DFT results

We ran rev-vdW-DF2 with HSE06 band edges on interstitial B in GaAl3P4 (No. 215) (ordered alloy, elemental reference states for all atomic chemical potentials) (remark: a lower state may be missing; not checked against measurements) and found that its formation energy with Fermi level in mid gap is 3.62 eV and its most stable charge with Fermi level in mid gap is 1 e. When the complex formed by O on the Se site and Ta on the W site in 2H-WSe2 (2H polytype, experimental lattice constants, charge state -1) is calculated with r²SCAN, the Bader charge of Se (mean over 2 atoms 4.2 Å from the defect's centre) is -0.56 e and the Bader charge of W (mean over 2 atoms 4.2 Å from the defect's centre) is 1.07 e.